Relaxed structures from a DFT study of Sn on Te's site in BiSbTe3 (P2/m)

They can include metastable forms and reference structures, such as a clean host or a free molecule. Learned potentials proposed many of the starting structures, and made any amorphous part.

A periodic cell (Bi10Sb10SnTe29, charge -2), relaxed in r2SCAN+rVV10:
50
Lattice="-7.5259 8.6777 0.0044 5.0161 4.3389 10.3884 2.5098 8.6777 -10.3928" pbc="T T T"
Bi -2.502 13.032 -8.418
Sb 1.457 10.895 -8.161
Te 0.098 8.644 -6.701
Te 0.088 13.037 -6.706
Te -3.808 15.163 -6.651
Sn 3.759 10.849 -6.234
Te -1.221 6.496 -3.763
Te 2.422 8.69 -3.764
Te -1.223 10.838 -3.786
Te -1.21 15.164 -3.773
Te -5.108 13.024 -3.717
Te 2.429 13.045 -3.733
Sb 1.25 10.834 -2.061
Bi 5.082 13.003 -2.061
Sb 1.236 6.471 -2.005
Bi -2.536 8.681 -2.011
Sb -6.302 10.837 -2.016
Bi -2.507 13.005 -2.023
Sb 1.321 15.184 -1.977
Bi -2.517 17.267 -2.039
Te -3.756 6.489 -0.065
Te -3.752 15.192 -0.064
Te 0.032 4.326 -0.009
Te 0.01 8.68 -0.037
Te -3.772 10.848 -0.019
Te 3.763 10.844 -0.036
Te 0.006 13.003 -0.03
Te 3.757 15.157 -0.049
Te 0.002 17.384 -0.041
Sb -1.277 6.511 1.926
Sb -1.262 10.864 1.932
Sb 6.311 10.886 1.929
Sb -1.261 15.181 1.936
Bi 2.493 8.673 2.001
Bi 2.537 13.033 1.983
Bi 2.387 4.234 2.246
Bi -5.091 8.844 2.239
Te 5.117 8.659 3.639
Te -2.419 8.663 3.661
Te 1.212 10.847 3.715
Te -2.392 13.011 3.657
Te 1.218 15.196 3.705
Te 1.173 6.541 3.752
Te 3.821 6.5 6.6
Te -3.737 10.843 6.562
Te -0.083 8.676 6.685
Te -0.078 13.033 6.675
Bi 2.512 8.712 8.413
Sb -1.296 10.837 8.362
Te -2.5 13.018 10.353

A periodic cell (Bi10Sb10SnTe29), relaxed in r2SCAN+rVV10:
50
Lattice="-7.5259 8.6777 0.0044 5.0161 4.3389 10.3884 2.5098 8.6777 -10.3928" pbc="T T T"
Bi -2.505 13.017 -8.412
Sb 1.332 10.837 -8.013
Te 0.025 8.659 -6.667
Te 0.044 13.021 -6.666
Te -3.812 15.096 -6.601
Sn 3.736 10.763 -6.26
Te 2.615 9.014 -4.008
Te -1.213 6.503 -3.763
Te -1.226 10.872 -3.77
Te -5.129 12.972 -3.715
Te 2.445 13.118 -3.737
Te -1.237 15.158 -3.748
Sb 1.303 10.914 -2.175
Sb -6.306 10.763 -2.055
Bi -2.49 17.325 -2.079
Sb 1.173 6.33 -2.001
Bi -2.479 8.712 -1.977
Bi -2.538 12.997 -1.972
Bi 5.093 13.009 -2.026
Sb 1.282 15.206 -1.977
Te 0.077 4.405 -0.131
Te -3.741 6.473 -0.063
Te 3.766 15.171 -0.053
Te 3.714 6.439 0.035
Te 0.005 8.682 -0.002
Te -3.801 10.815 0.018
Te 3.762 10.842 -0.008
Te -0.019 13.011 -0.021
Te -0.036 17.36 -0.003
Sb -1.246 6.551 1.906
Sb -1.285 10.823 1.898
Bi 2.524 8.723 2.015
Sb 6.29 10.862 1.963
Bi 2.47 13.019 1.974
Sb -1.245 15.198 1.951
Bi 2.482 4.368 2.296
Bi -5.111 8.712 2.274
Te -2.416 8.634 3.662
Te 5.107 8.677 3.677
Te 1.2 10.855 3.723
Te -2.404 12.993 3.696
Te 1.189 15.183 3.711
Te 1.2 6.574 3.789
Te 3.807 6.467 6.587
Te -3.697 10.823 6.602
Te -0.096 8.665 6.672
Te -0.054 12.996 6.672
Bi 2.468 8.672 8.358
Sb -1.242 10.878 8.394
Te -2.482 12.987 10.347

A periodic cell (Bi10Sb10SnTe29, charge -1, atomic moments summing to 0.6 μB), relaxed in r2SCAN+rVV10:
50
Lattice="-7.5259 8.6777 0.0044 5.0161 4.3389 10.3884 2.5098 8.6777 -10.3928" pbc="T T T"
Bi -2.507 13.018 -8.41
Sb 1.4 10.879 -8.053
Te 0.074 8.658 -6.677
Te 0.069 13.033 -6.677
Te -3.803 15.137 -6.62
Sn 3.766 10.828 -6.236
Te -1.221 6.504 -3.763
Te 2.469 8.764 -3.821
Te -1.228 10.847 -3.78
Te -1.214 15.167 -3.759
Te -5.117 13.022 -3.721
Te 2.446 13.037 -3.738
Sb 1.268 10.842 -2.118
Sb 1.212 6.434 -2.009
Bi -2.521 8.694 -1.994
Sb -6.296 10.818 -2.036
Bi -2.523 13.003 -2
Bi 5.093 12.997 -2.04
Sb 1.311 15.196 -1.986
Bi -2.52 17.278 -2.04
Te 0.059 4.371 -0.058
Te -3.756 6.488 -0.058
Te 0 8.674 -0.017
Te -3.787 10.839 0.001
Te 3.766 10.845 -0.017
Te -0.009 13.01 -0.017
Te -3.776 15.178 -0.046
Te 3.762 15.171 -0.04
Te 0 17.371 -0.029
Sb -1.265 6.531 1.909
Sb -1.275 10.853 1.911
Sb 6.301 10.878 1.947
Sb -1.264 15.177 1.926
Bi 2.503 8.694 2.014
Bi 2.501 13.031 1.981
Bi 2.402 4.28 2.286
Bi -5.098 8.781 2.274
Te -2.416 8.655 3.667
Te 5.112 8.673 3.651
Te 1.204 10.852 3.725
Te -2.405 13.006 3.66
Te 1.19 15.188 3.709
Te 1.176 6.554 3.773
Te 3.82 6.49 6.598
Te -3.729 10.833 6.582
Te -0.083 8.664 6.682
Te -0.069 13.021 6.675
Bi 2.504 8.692 8.39
Sb -1.277 10.862 8.382
Te -2.476 13 10.338

A periodic cell (Bi10Sb10SnTe29, charge +2), relaxed in r2SCAN+rVV10:
50
Lattice="-7.5259 8.6777 0.0044 5.0161 4.3389 10.3884 2.5098 8.6777 -10.3928" pbc="T T T"
Bi -2.543 12.998 -8.366
Sb 1.306 10.889 -7.86
Te -0.027 8.648 -6.599
Te -0.022 13.069 -6.606
Te -3.79 15.234 -6.639
Sn 3.538 10.961 -5.757
Te 2.506 8.891 -3.916
Te -1.203 6.465 -3.793
Te -1.208 10.854 -3.778
Te 2.48 12.997 -3.838
Te -5.137 12.939 -3.687
Te -1.209 15.216 -3.743
Bi -2.434 8.68 -2.067
Sb 1.292 10.881 -2.05
Bi -2.478 13.021 -2.076
Bi 5.043 12.988 -2.059
Bi -2.498 17.375 -2.135
Sb -6.26 10.772 -1.985
Sb 1.131 6.256 -1.936
Sb 1.228 15.373 -1.789
Te -0.001 4.341 -0.108
Te 0.015 8.663 -0.011
Te -3.745 10.824 -0.047
Te 3.745 10.834 -0.01
Te -0.013 13.019 -0.029
Te 7.506 13.014 0.009
Te 3.763 15.235 -0.016
Te -0.046 17.334 -0.037
Te 3.704 6.407 0.075
Te -3.764 6.519 0.056
Bi -4.932 8.575 1.845
Sb -1.205 10.816 1.949
Bi 2.612 4.379 2.005
Sb -1.161 6.542 2.025
Bi 2.537 8.718 2.021
Bi 2.447 13.01 1.958
Sb -1.215 15.189 2.042
Sb 6.278 10.961 2.11
Te -2.39 8.644 3.645
Te 5.115 8.666 3.703
Te 1.223 10.851 3.742
Te -2.417 12.97 3.684
Te 1.263 6.482 3.773
Te 1.201 15.167 3.76
Te 3.817 6.44 6.56
Te -3.689 10.84 6.613
Te -0.145 8.72 6.72
Te -0.081 12.988 6.693
Bi 2.497 8.555 8.209
Sb -1.252 10.933 8.461

A periodic cell (Bi10Sb10SnTe29, charge +1, atomic moments summing to 0.6 μB), relaxed in r2SCAN+rVV10:
50
Lattice="-7.5259 8.6777 0.0044 5.0161 4.3389 10.3884 2.5098 8.6777 -10.3928" pbc="T T T"
Bi -2.543 12.972 -8.369
Sb 1.355 10.893 -7.917
Te -3.784 15.242 -6.656
Te 0.012 8.653 -6.61
Te 0.01 13.053 -6.622
Sn 3.606 10.959 -5.852
Te 2.494 12.933 -3.875
Te -1.199 6.492 -3.771
Te 2.447 8.731 -3.804
Te -1.211 10.845 -3.785
Te -5.123 13.002 -3.688
Te -1.211 15.217 -3.739
Bi -2.471 8.689 -2.059
Sb 1.292 10.822 -2.074
Bi -2.474 13.031 -2.075
Bi 5.051 12.957 -2.094
Sb -6.245 10.829 -1.97
Bi -2.577 17.262 -2.023
Sb 1.207 6.365 -1.925
Sb 1.265 15.386 -1.821
Te -0.001 17.35 -0.062
Te 0.023 4.357 -0.043
Te -3.763 6.515 0.049
Te 3.724 6.454 0.001
Te -0.001 8.679 -0.007
Te -3.763 10.864 -0.025
Te 3.75 10.858 -0.023
Te -0.007 13.026 -0.024
Te 3.766 15.23 -0.019
Bi -4.916 8.581 1.825
Sb -1.179 6.534 2.017
Bi 2.533 8.683 1.994
Sb -1.209 10.852 1.951
Bi 2.456 13.021 1.961
Sb -1.274 15.168 1.985
Sb 6.282 10.957 2.094
Bi 2.436 4.215 2.258
Te -2.401 8.665 3.648
Te 5.109 8.677 3.685
Te 1.221 10.854 3.728
Te -2.42 12.996 3.68
Te 1.17 15.164 3.743
Te 1.239 6.521 3.803
Te 3.835 6.47 6.572
Te -3.728 10.813 6.607
Te -0.103 8.729 6.718
Te -0.086 13.036 6.692
Bi 2.557 8.581 8.244
Sb -1.29 10.936 8.417
Te 5.008 4.342 10.374

A periodic cell (Bi10Sb10SnTe29, charge -2), relaxed in r2SCAN+rVV10:
50
Lattice="-7.5259 8.6777 0.0044 5.0161 4.3389 10.3884 2.5098 8.6777 -10.3928" pbc="T T T"
Te 2.494 8.669 -10.37
Sb 1.274 10.855 -8.413
Bi -2.526 13.045 -8.335
Te 0.107 8.68 -6.7
Te 3.753 10.861 -6.675
Te 0.092 13.005 -6.687
Te -3.815 15.159 -6.599
Te -1.185 6.469 -3.821
Te -1.191 15.206 -3.796
Te 2.424 8.683 -3.714
Te -1.234 10.827 -3.726
Te -5.105 12.976 -3.669
Te 2.4 13.008 -3.698
Sb 1.188 6.461 -2.07
Bi -2.488 17.317 -2.061
Sb 1.238 10.822 -1.987
Bi 5.021 13.025 -2.025
Sb 1.21 15.181 -2.043
Bi -2.564 8.757 -1.896
Sb -6.182 10.833 -1.859
Bi -2.571 12.92 -1.913
Te -0.004 4.355 -0.013
Te -3.761 6.484 0.016
Te 3.768 6.53 -0.018
Te 0.011 8.657 0.006
Sn -3.763 10.843 -0.001
Te 3.762 10.824 0.005
Te 0.022 13.02 -0.034
Te 3.771 15.203 -0.012
Te 0.002 17.355 -0.005
Bi 2.564 4.255 1.895
Bi -4.953 8.767 1.917
Sb -1.345 10.845 1.851
Sb 6.319 10.84 2.034
Bi 2.503 12.999 2.014
Sb -1.252 15.18 1.966
Sb -1.186 6.541 2.058
Bi 2.47 8.697 2.099
Te 5.115 8.609 3.693
Te -2.41 8.712 3.67
Te -2.415 12.984 3.651
Te 1.208 15.163 3.743
Te 1.193 6.536 3.813
Te 1.255 10.878 3.767
Te 3.769 6.466 6.612
Te -3.714 10.863 6.641
Te -0.093 8.738 6.683
Te -0.089 13.043 6.735
Bi 2.548 8.651 8.284
Sb -1.254 10.839 8.412

A periodic cell (Bi10Sb10SnTe29), relaxed in r2SCAN+rVV10:
50
Lattice="-7.5259 8.6777 0.0044 5.0161 4.3389 10.3884 2.5098 8.6777 -10.3928" pbc="T T T"
Sb 1.235 10.857 -8.434
Bi -2.521 13.057 -8.385
Te 0.086 8.677 -6.706
Te 0.079 13.003 -6.719
Te 3.668 10.841 -6.58
Te -3.819 15.154 -6.606
Te -1.208 6.466 -3.811
Te -1.186 10.853 -3.805
Te -1.223 15.22 -3.776
Te 2.403 8.694 -3.669
Te -5.11 13.007 -3.709
Te 2.393 13.013 -3.683
Bi -2.476 8.705 -2.104
Bi 5.027 13.025 -2.059
Sb 1.234 6.463 -2.011
Sb 1.247 10.833 -1.954
Bi -2.521 12.893 -2.005
Sb 1.193 15.171 -2.029
Bi -2.523 17.315 -2.002
Sb -6.171 10.814 -1.912
Te 0.006 4.34 0.012
Te 3.74 6.465 0.012
Te -3.77 6.553 -0.005
Te -0.036 8.675 -0.003
Sn -3.779 10.849 0.007
Te 3.734 10.848 0.008
Te -0.029 13.027 0.011
Te 3.759 15.184 -0.002
Te -0.019 17.355 0.002
Te -0.004 21.684 -0.002
Sb -1.379 10.872 1.925
Sb -1.259 6.55 2.019
Bi 2.459 8.715 2.05
Bi -5.037 8.799 2.017
Sb 6.302 10.859 2.033
Sb -1.265 15.199 2.027
Bi 2.452 4.306 2.112
Bi 2.467 13.005 2.061
Te -2.449 8.684 3.718
Te 5.069 8.682 3.721
Te -2.438 13.002 3.716
Te 1.18 6.552 3.822
Te 1.222 10.859 3.797
Te 1.204 15.2 3.768
Te 3.766 6.496 6.602
Te -3.745 10.834 6.627
Te -0.09 8.676 6.676
Te -0.1 13.028 6.685
Bi 2.526 8.639 8.348
Sb -1.274 10.833 8.371

A periodic cell (Bi10Sb10SnTe29, charge -1, atomic moments summing to 0.6 μB), relaxed in r2SCAN+rVV10:
50
Lattice="-7.5259 8.6777 0.0044 5.0161 4.3389 10.3884 2.5098 8.6777 -10.3928" pbc="T T T"
Sb 1.273 10.851 -8.424
Bi -2.509 13.042 -8.365
Te 0.114 8.677 -6.703
Te 0.101 13 -6.708
Te 3.729 10.84 -6.633
Te -3.801 15.146 -6.612
Te -1.192 6.474 -3.804
Te -1.197 10.835 -3.767
Te -1.194 15.205 -3.787
Te 2.427 8.682 -3.693
Te -5.098 12.986 -3.682
Te 2.409 13.004 -3.691
Bi 5.041 13.021 -2.05
Sb 1.236 6.46 -2.034
Bi -2.5 8.713 -2.018
Sb 1.259 10.824 -1.968
Bi -2.528 12.902 -1.961
Sb 1.218 15.172 -2.036
Bi -2.487 17.313 -2.036
Sb -6.157 10.82 -1.874
Te 0.016 4.34 -0.002
Te -3.752 6.51 -0.003
Te 0.003 8.661 -0.001
Sn -3.75 10.838 -0.002
Te 3.761 10.832 0.003
Te 0.013 13.021 -0.011
Te -3.757 15.17 0
Te 3.779 15.186 -0.012
Te 0.006 17.351 -0.001
Te 0.005 21.677 0.005
Sb -1.34 10.85 1.885
Bi 2.526 4.282 2.009
Sb -1.212 6.537 2.027
Bi -4.975 8.773 1.954
Sb 6.329 10.848 2.032
Bi 2.504 12.998 2.035
Sb -1.238 15.186 1.994
Bi 2.49 8.705 2.061
Te 5.11 8.643 3.705
Te -2.411 8.692 3.686
Te -2.406 12.985 3.677
Te 1.208 6.524 3.795
Te 1.251 10.861 3.775
Te 1.222 15.175 3.754
Te 3.783 6.474 6.599
Te -3.711 10.842 6.629
Te -0.076 8.698 6.675
Te -0.08 13.031 6.711
Bi 2.548 8.63 8.317
Sb -1.248 10.831 8.392

A periodic cell (Bi10Sb10SnTe29, charge -2), relaxed in r2SCAN+rVV10:
50
Lattice="-7.5259 8.6777 0.0044 5.0161 4.3389 10.3884 2.5098 8.6777 -10.3928" pbc="T T T"
Sb 1.33 10.741 -8.562
Bi -2.477 13.055 -8.306
Te 0.116 8.687 -6.762
Te 3.706 10.84 -6.673
Te 0.074 13.055 -6.67
Te -3.816 15.233 -6.646
Te -1.212 6.492 -3.787
Te -1.231 10.833 -3.777
Te -1.225 15.227 -3.779
Te 2.416 8.711 -3.673
Te 2.381 13.009 -3.684
Te -5.091 13.075 -3.728
Bi -2.532 13.017 -2.076
Sb 1.261 15.164 -2.06
Sb 1.247 6.462 -2.035
Bi -2.492 8.658 -2.027
Sb 1.222 10.866 -1.971
Bi -2.489 17.347 -2.018
Sb -6.367 10.729 -1.873
Bi 5.118 13.002 -1.935
Te -0.002 4.335 -0.029
Te -3.755 6.491 0.001
Te 3.761 6.507 -0.004
Te 0.002 8.664 -0.001
Te -3.743 10.847 -0.026
Te 3.738 10.843 0.018
Te -0.007 13.033 -0.01
Te 3.751 15.196 -0.013
Te -0.001 17.355 0.02
Bi -5.122 8.684 1.928
Sb 6.359 10.944 1.865
Bi 2.481 4.34 2.012
Sb -1.269 6.515 2.048
Sb -1.229 10.818 1.959
Bi 2.484 13.031 2.02
Sb -1.253 15.22 2.028
Bi 2.522 8.675 2.065
Te 5.088 8.62 3.719
Te -2.383 8.684 3.671
Te -2.42 12.983 3.665
Te 1.219 6.466 3.77
Te 1.225 10.855 3.768
Te 1.21 15.2 3.785
Te 3.811 6.456 6.637
Te -0.078 8.644 6.665
Te -3.71 10.85 6.665
Te -0.122 13 6.753
Bi 2.475 8.634 8.303
Sb -1.333 10.923 8.544
Sn -2.51 13.01 10.388

A periodic cell (Bi10Sb10SnTe29), relaxed in r2SCAN+rVV10 with forces of up to 0.11 eV/Å left:
50
Lattice="-7.5259 8.6777 0.0044 5.0161 4.3389 10.3884 2.5098 8.6777 -10.3928" pbc="T T T"
Bi -2.531 13.096 -8.327
Sb 1.12 10.788 -8.121
Te -0.022 8.571 -6.55
Te 3.705 10.814 -6.57
Te 0.011 13.143 -6.565
Te -3.803 15.276 -6.619
Te -1.226 10.835 -3.758
Te -5.017 13.199 -3.821
Te -1.182 15.23 -3.753
Te -1.206 6.444 -3.737
Te 2.388 13.017 -3.703
Te 2.386 8.651 -3.622
Sb -6.181 10.668 -2.219
Bi -2.531 13.028 -2.075
Sb 1.259 6.424 -2.037
Bi -2.452 8.645 -2.024
Sb 1.249 10.857 -1.986
Bi 5.096 13.077 -1.966
Sb 1.235 15.146 -1.968
Bi -2.462 17.352 -1.999
Te -3.734 10.855 -0.062
Sn -0.026 0.531 -0.012
Te 0.008 3.886 0.013
Te -3.759 6.511 0.008
Te -0.005 8.665 0.008
Te 3.775 10.882 -0.009
Te -0.007 13.033 -0.006
Te -3.771 15.155 0.009
Te 0.008 17.393 0.002
Te 3.73 15.199 0.055
Bi -5.174 8.742 1.895
Sb -1.215 15.207 1.932
Bi 2.503 8.685 1.998
Sb -1.256 10.793 1.953
Bi 2.449 13.01 2.012
Bi 2.513 4.303 2.069
Sb -1.266 6.519 2.063
Sb 6.276 10.976 2.061
Te 5.156 8.721 3.626
Te -2.372 8.636 3.666
Te 1.2 10.812 3.717
Te -2.418 12.992 3.679
Te 1.202 15.198 3.744
Te 1.251 6.508 3.774
Te 0.005 12.885 6.544
Te 3.81 6.517 6.567
Te -3.735 10.862 6.636
Te -0.09 8.703 6.73
Sb -1.222 10.858 8.29
Bi 2.566 8.619 8.43

A periodic cell (Bi10Sb10SnTe29, charge -1, atomic moments summing to 0.6 μB), relaxed in r2SCAN+rVV10:
50
Lattice="-7.5259 8.6777 0.0044 5.0161 4.3389 10.3884 2.5098 8.6777 -10.3928" pbc="T T T"
Sb 1.277 10.822 -8.397
Bi -2.54 13.053 -8.358
Te 0.084 8.681 -6.716
Te 0.082 13.01 -6.709
Te 3.715 10.842 -6.632
Te -3.817 15.218 -6.644
Te -1.217 6.491 -3.769
Te -1.236 10.827 -3.769
Te -1.218 15.195 -3.787
Te 2.406 8.693 -3.693
Te 2.378 13.012 -3.705
Te -5.108 13.071 -3.707
Bi -2.534 13.011 -2.066
Sb 1.236 6.472 -2.014
Bi -2.489 8.66 -2.014
Sb 1.229 10.873 -2.003
Sb 1.245 15.16 -2.033
Bi -2.512 17.346 -2.042
Sb -6.34 10.742 -1.914
Bi 5.106 13.006 -1.946
Te 0.002 4.316 -0.013
Te -3.765 6.498 0.003
Te 3.755 6.502 -0.006
Te -0.004 8.669 0.012
Te 3.75 10.832 0.006
Te -3.762 10.854 -0.015
Te -0.01 13.008 -0.019
Te 3.754 15.191 -0.007
Te -0.015 17.367 -0.007
Bi -5.125 8.693 1.94
Sb 6.325 10.979 1.898
Bi 2.49 4.347 2.029
Sb -1.248 6.555 2.01
Sb -1.241 10.824 1.982
Bi 2.467 13.027 2.002
Sb -1.26 15.211 2.008
Bi 2.53 8.677 2.066
Te 5.099 8.603 3.701
Te -2.392 8.669 3.688
Te -2.42 12.987 3.68
Te 1.209 6.494 3.782
Te 1.223 10.857 3.762
Te 1.201 15.191 3.758
Te 3.799 6.471 6.628
Te -3.727 10.854 6.639
Te -0.099 8.668 6.692
Te -0.102 13.012 6.712
Bi 2.505 8.633 8.333
Sb -1.314 10.92 8.443
Sn -2.512 13.008 10.38

A periodic cell (Bi10Sb10SnTe29, charge +2), relaxed in r2SCAN+rVV10:
50
Lattice="-7.5259 8.6777 0.0044 5.0161 4.3389 10.3884 2.5098 8.6777 -10.3928" pbc="T T T"
Bi -2.524 13.006 -8.384
Sb 1.304 10.871 -7.876
Te -0.037 8.636 -6.615
Te -0.01 13.058 -6.622
Te -3.791 15.239 -6.65
Sn 3.53 10.852 -5.772
Te 2.477 8.832 -3.9
Te 2.509 12.942 -3.894
Te -1.216 6.469 -3.802
Te -1.213 10.852 -3.798
Te -1.21 15.211 -3.77
Te -5.144 12.948 -3.696
Bi -2.488 17.367 -2.154
Bi -2.441 8.688 -2.082
Sb 1.294 10.872 -2.072
Bi -2.476 13.026 -2.099
Bi 5.047 12.98 -2.091
Sb -6.27 10.785 -2.006
Sb 1.111 6.263 -1.935
Sb 1.239 15.381 -1.819
Te -0.011 4.336 -0.108
Te -3.749 10.833 -0.065
Te -0.033 17.324 -0.059
Te 3.702 6.419 0.048
Te 0.01 8.662 -0.025
Te 3.748 10.835 -0.034
Te -0.016 13.016 -0.049
Te 7.504 13.013 -0.007
Te 3.757 15.238 -0.03
Te -3.767 6.539 0.053
Bi -4.927 8.595 1.861
Sb -1.206 10.837 1.932
Bi 2.444 13.015 1.936
Bi 2.612 4.405 1.958
Sb -1.16 6.551 2.009
Bi 2.535 8.729 2.01
Sb -1.211 15.199 2.028
Sb 6.284 10.967 2.094
Te -2.386 8.654 3.635
Te 5.118 8.671 3.69
Te 1.217 10.862 3.728
Te -2.42 12.979 3.659
Te 1.201 15.172 3.745
Te 1.259 6.49 3.751
Te 3.81 6.454 6.546
Te -3.676 10.838 6.601
Te -0.142 8.724 6.701
Te -0.088 12.998 6.686
Bi 2.489 8.563 8.196
Sb -1.251 10.946 8.47

A periodic cell (Bi10Sb10SnTe29, charge +2), relaxed in r2SCAN+rVV10:
50
Lattice="-7.5259 8.6777 0.0044 5.0161 4.3389 10.3884 2.5098 8.6777 -10.3928" pbc="T T T"
Bi -2.56 12.981 -8.383
Sb 1.299 10.892 -7.881
Te -3.803 15.216 -6.668
Te -0.026 8.647 -6.627
Te -0.036 13.06 -6.635
Sn 3.535 11.042 -5.803
Te 2.526 8.926 -3.983
Te -1.201 6.453 -3.821
Te -1.217 10.844 -3.81
Te 2.454 13.022 -3.849
Te -1.228 15.204 -3.769
Te -5.145 12.921 -3.713
Bi -2.52 17.362 -2.162
Bi -2.433 8.667 -2.093
Sb 1.29 10.88 -2.106
Bi -2.487 13.011 -2.096
Bi 5.033 12.987 -2.074
Sb 1.138 6.243 -1.959
Sb -6.265 10.757 -2.015
Sb 1.212 15.372 -1.813
Te -0.003 4.33 -0.137
Te -3.76 10.808 -0.074
Te -0.019 13.004 -0.054
Te -0.065 17.328 -0.058
Te 3.688 6.381 0.05
Te -3.772 6.498 0.021
Te 0.006 8.651 -0.035
Te 3.734 10.822 -0.031
Te 7.492 12.998 -0.019
Te 3.749 15.223 -0.05
Bi -4.933 8.555 1.815
Sb -1.206 10.807 1.918
Bi 2.443 13.001 1.932
Bi 2.602 4.35 2.018
Sb -1.164 6.54 1.985
Bi 2.539 8.698 1.988
Sb -1.235 15.172 2.01
Sb 6.266 10.955 2.083
Te -2.4 8.631 3.617
Te 1.249 6.466 3.747
Te 5.109 8.65 3.677
Te 1.215 10.837 3.712
Te -2.415 12.954 3.667
Te 1.184 15.149 3.736
Te 3.808 6.426 6.529
Te -3.709 10.831 6.587
Te -0.156 8.705 6.693
Te -0.084 12.976 6.671
Bi 2.495 8.543 8.175
Sb -1.268 10.922 8.428

A periodic cell (Bi10Sb10SnTe29, charge +1, atomic moments summing to 0.6 μB), relaxed in r2SCAN+rVV10:
50
Lattice="-7.5259 8.6777 0.0044 5.0161 4.3389 10.3884 2.5098 8.6777 -10.3928" pbc="T T T"
Bi -2.502 13.028 -8.412
Sb 1.304 10.848 -7.957
Te -0.006 8.625 -6.657
Te 0.013 13.029 -6.648
Te -3.804 15.145 -6.627
Sn 3.628 10.801 -6.045
Te 2.554 8.929 -3.989
Te -1.233 6.467 -3.793
Te -1.224 10.843 -3.792
Te 2.472 13.054 -3.795
Te -1.222 15.169 -3.761
Te -5.143 12.931 -3.715
Bi -2.461 17.378 -2.151
Sb 1.307 10.901 -2.143
Sb 1.127 6.28 -1.991
Bi -2.463 8.675 -2.039
Sb -6.318 10.758 -2.045
Bi -2.511 12.982 -2.041
Bi 5.064 13.007 -2.037
Sb 1.263 15.245 -1.933
Te 0.026 4.365 -0.136
Te 3.706 6.424 0.04
Te -3.777 6.505 -0.016
Te 0.003 8.647 -0.021
Te -3.777 10.798 -0.015
Te 3.748 10.821 -0.024
Te -0.019 12.994 -0.042
Te 3.754 15.183 -0.044
Te -0.037 17.314 -0.039
Te 0.002 21.666 -0.013
Sb -1.214 6.543 1.936
Sb -1.255 10.818 1.913
Bi 2.602 4.408 1.988
Bi 2.512 8.718 2.019
Sb 6.277 10.901 2.01
Bi 2.446 13.005 1.958
Sb -1.203 15.204 2
Bi -5.075 8.758 2.192
Te 1.223 6.492 3.731
Te -2.407 8.633 3.652
Te 5.11 8.661 3.679
Te 1.199 10.842 3.729
Te -2.42 12.972 3.661
Te 1.207 15.175 3.727
Te 3.786 6.468 6.58
Te -3.683 10.845 6.596
Te -0.139 8.682 6.679
Te -0.084 12.972 6.678
Bi 2.427 8.642 8.313
Sb -1.242 10.9 8.461

A periodic cell (Bi10Sb10SnTe29), relaxed in r2SCAN+rVV10:
50
Lattice="-7.5259 8.6777 0.0044 5.0161 4.3389 10.3884 2.5098 8.6777 -10.3928" pbc="T T T"
Bi -2.523 12.95 -8.38
Sb 1.405 10.927 -8.055
Te 0.041 13.032 -6.651
Te -3.789 15.192 -6.655
Te 0.045 8.639 -6.645
Sn 3.711 10.916 -6.037
Te 2.546 12.795 -3.979
Te -1.228 10.836 -3.777
Te -1.216 15.191 -3.755
Te -1.232 6.519 -3.734
Te 2.38 8.597 -3.739
Te -5.136 13.036 -3.657
Sb 1.284 10.786 -2.107
Bi 5.057 12.925 -2.141
Bi -2.51 8.719 -1.997
Bi -2.483 13.032 -2.048
Bi -2.575 17.236 -2.031
Sb 1.2 6.45 -1.922
Sb -6.256 10.865 -1.923
Sb 1.285 15.366 -1.849
Te 0.03 17.34 -0.112
Te -0.011 4.333 0.047
Te 3.759 6.514 -0.03
Te -0.004 8.69 0.017
Te -3.796 10.888 0.018
Te 3.764 10.854 -0.036
Te -0.004 13.007 -0.021
Te 3.748 15.194 -0.033
Te -0.012 21.676 -0.019
Te -3.765 6.546 0.071
Bi -4.968 8.571 1.903
Sb -1.2 6.551 2.024
Bi 2.52 8.7 2.015
Sb -1.234 10.886 1.97
Bi 2.487 13.021 1.963
Sb -1.277 15.159 1.959
Sb 6.269 10.936 2.076
Bi 2.37 4.273 2.34
Te -2.421 8.673 3.67
Te 5.114 8.67 3.684
Te 1.209 10.871 3.734
Te -2.406 13.036 3.688
Te 1.19 15.166 3.732
Te 1.208 6.6 3.851
Te 3.838 6.494 6.589
Te -3.691 10.821 6.573
Te -0.083 8.719 6.719
Te -0.081 13.092 6.721
Bi 2.58 8.597 8.294
Sb -1.282 10.93 8.397
